According to DFT (PBEsol), polar orthorhombic (Pca21) Hf0.75Zr0.25O2 with Ga on 6.25% of the cation sites and compensating vacancies on 1.56% of the O sites (zero stress, single Hf23Zr7Ga2O63 SQS, homogeneous polarization switching via the tetragonal phase) (remark: not checked against measurements; the tetragonal structure is distorted) has a switching barrier of 48.5 meV per formula unit, an energy of the reversed state relative to the start, with the dopants left in place of 32.1 meV per formula unit and a spontaneous polarization (half the charge switched along c) of 46.3 μC/cm².
According to r2SCAN+rVV10 on rev-vdW-DF2 geometries, an ordered monolayer of the thiol C18H38S (R-SH → RS* + ½ H2, R = octadecyl) on bare CoSi2(111), ending in a Si-Co-Si trilayer (3.28 molecules/nm², 2 per cell) (remark: not checked against measurements) has a reaction energy per molecule (from the uncoated surface and the gas, negative if favourable) of -3.07 eV and a work function of the uncoated surface of 5.34 eV.
At the r2SCAN with semicore states level, an O atom (bonded to 3 Ga at 1.87 to 1.91 Å) in a-InGaZnO (In:Ga:Zn = 2:3:1) (pristine structure from quench run 3) (remark: such values missed their lab check; a learned potential made the glass) shows a quadrupole coupling C_Q of ¹⁷O of 6.07 MHz.
According to HSE06 on r2SCAN geometries, rhodium impurity on silicon site at an intrinsic (vacancy-type) Frank partial dislocation in Si (space group #227) (Burgers vector 1/3⟨111⟩, line along ⟨110⟩, fault plane (111), core structure: 5/7 ring, with every atom fourfold, one defect per 15.4 Å of line) (remark: not checked against measurements) has a most stable charge state (at the core, Fermi level at mid-gap) of 0.00 e, a most stable charge state (in the bulk, Fermi level at mid-gap) of 1 e, a transition level above the bulk valence band (+1/0, at the core) of 0.35 eV, a transition level above the bulk valence band (0/-1, at the core) of 0.74 eV, a transition level above the bulk valence band (+1/0, in the bulk) of 0.59 eV and a transition level above the bulk valence band (0/-1, in the bulk) of 0.88 eV.
At the DFT (PBEsol) level, Bi at the coincidence interface of Mo(110) with Ru(0001) (one solute atom per 1.05 nm², matched at 15:16 surface cells, rotated by 24.7°, Ru strained by 3% and 0.9%) (remark: not checked against measurements; an idealized interface, with no sites tried inside the Ru) shows a segregation energy from a substitutional site in bulk Mo (negative if bound) (most stable site) of -0.80 eV.
According to PBEsol on r2SCAN+rVV10 geometries, Ruddlesden-Popper Ba5Hf4O13 (stress-free, space group I4/mmm, the ideal Ruddlesden-Popper cell's axes a ≤ b) (remark: not checked against measurements) has a mean Born effective charge of Ba along a of 2.69 e, a mean Born effective charge of Ba along b of 2.69 e, a mean Born effective charge of Ba along c of 2.85 e, a mean Born effective charge of Hf along a of 5.81 e, a mean Born effective charge of Hf along b of 5.81 e and a mean Born effective charge of Hf along c of 5.60 e.
At the HSE06 hybrid DFT level, C_O with added H near the a-HfO2/a-InGaZn4O7 interface (at a depth of 0.2 Å in amorphous HfO2 from interface 1) (remark: one site in one model; the passivant doesn't stay bonded at the defect) shows a net spin moment (charge state +5) of 0.00 μB.
According to binary-encounter-Bethe (BEB) theory on G0W0 levels//ωB97X-D3(BJ), gaseous SnCl(OH) (name: chloro(hydroxo)tin) (remark: not checked against measurements) has a total electron-impact ionization cross section at 100 eV of 9.09 Å², a total electron-impact ionization cross section at 200 eV of 7.05 Å², a total electron-impact ionization cross section at 500 eV of 4.06 Å² and a total electron-impact ionization cross section at 1000 eV of 2.44 Å².
According to DFT (PBEsol), the step running along the [1-11] direction on the (110) facet of WSi2 (C11b structure, unreconstructed single-layer step from the (4 3 -1) vicinal with 13.7 Å terraces, PBEsol lowest-energy edge termination at midway chemical potentials, least-coordinated atom Si (5 neighbours), stoichiometric, for the W atom with 7 neighbours within 3.13 Å) has an outward displacement from the bulk site (normal to the vicinal surface) of -0.14 Å, a mean change in its bond lengths from the bulk of -2.3 % and a centre of its occupied d states (relative to the Fermi level) of -2.32 eV.
According to TASK on r2SCAN geometries, crystalline germanium (Fd-3m) with 3.4×10²⁰ cm⁻³ of cadmium impurities occupying 0.781% of the lattice sites (periodic dopants in charge state q = 0, undoped lattice parameters from r2SCAN, w/o SOC, CB edge taken as Ec(L)) (remark: not checked against measurements) has a shift on doping of the lowest level into which the valence band edge splits of -0.408 eV, a spectral weight of the lowest level into which the valence band edge splits of 24 %, a shift on doping of the second-lowest level into which the valence band edge splits of 0.216 eV and a spectral weight of the second-lowest level into which the valence band edge splits of 75 %.
According to DFT (PBEsol), the band of the scissor of NH2 bonded to Hf and Si (mixed with the scissor of NH2 bonded to Hf; scissor of NH2 bonded to Si; 2 modes per cell) at the reacting site after the step N-HfCl(NH2)2* + NH3 → N-Hf(NH2)3* + HCl (earlier: HfCl4 binds at N-H and loses Cl as HCl, then NH3 replaces the grafted group's Cl with NH2, releasing HCl (twice)) on (0001) surface of β-Si3N4 bearing 6.0 NH2 and 6.0 NH per square nanometer (A_cell = 1.5 nm²) (remark: such values missed their lab check in r2SCAN+rVV10; the product may have lower forms) has a harmonic wavenumber (intensity-weighted mean) of 1502 cm-1.
According to r2SCAN+rVV10, the reaction SiH3Cl(g) → SiH3* + Cl* (dissociative adsorption) at the two atoms of one dimer (bare Ge and bare Ge) on otherwise Cl-covered Ge(001)-2×1 (2.56 nm² cell) has a zero-point correction to the activation barrier (from the adsorbed state) of -0.01 eV, a zero-point correction to the transition-state energy (relative to the separated reactants) of 0.02 eV, a zero-point correction to the adsorption energy before reaction of 0.03 eV and a zero-point correction to the reaction energy (from the separated reactants to the product) of 0.02 eV.